Simulation summary

TiN(111) surface with 1 ML of F at the lattice positions of the next N layer, reaction F* + Hf(NMe2)4 → NMe2* + HfF(NMe2)3 (Hf(NMe2)4 = tetrakis(dimethylamido)hafnium), 0.93 nm² surface unit cell by RPBE//r2SCAN+rVV10 (remark: not checked against measurements; the product isn't quite the equation's) → ΔE$_r$ for non-interacting reactants going to non-interacting products 1.04 eV
bare W(110) slab, reaction Hf(NMe2)4 → Hf(NMe2)3* + NMe2* (Hf(NMe2)4 = tetrakis(dimethylamido)hafnium) at a full inhibitor layer of acetone (bound by acetone → C3H5O* + ½ H2; 4.7 per nm²), in-plane cell area 1.48 nm², pressure of the gas 10 Pa by transition-state theory on rev-vdW-DF2//r2SCAN+rVV10 (remark: not checked against measurements; a structure isn't fully relaxed; from a constrained structure, not a true saddle; with estimated vibrations) → log10[k(250 °C)/s⁻¹] for the adsorbed precursor state reacting -25.5